crystal	case	functional	remark	result
atomic F adsorbed on Si-terminated C54-TiSi2(111) precovered with 15.4 F per nm²	surface cell area 1.36 nm²	rev-vdW-DF2	this method missed its lab check on clean surfaces; the surface itself rearranges; the layer rearranges into a lower form than its reference; an adsorbed state may be short-lived; the layer has a lower arrangement that the search missed; may include a further rebuilding of the surface	adsorption energy (negative values indicate binding) -5.20 eV
bare monoclinic HfO2(001)	surface Hf atom (bonded to 5 O, and to N of the adsorbate; 0.8 Å below the adsorbate-free surface's top heavy atom) beside intact adsorbed HNMe2, coverage 0.95 per nm²	r2SCAN ΔSCF on r2SCAN+rVV10 geometries	its lab check passed, but had no case like this; the surface is metastable, as it has a lower form; its calibration, in a metal, may not carry over; less sure for a transition metal in a compound	Hf 4f7/2 core ionization energy (relative to the vacuum level of the surface with no adsorbate, calibrated using one experimental peak) 22.10 eV